DFT results

With HSE, we obtain for MoHf2VC4 [Pmmm] (remark: doubtful: it includes the strain energy of another functional's geometry) a ΔEf of -0.49 eV per atom.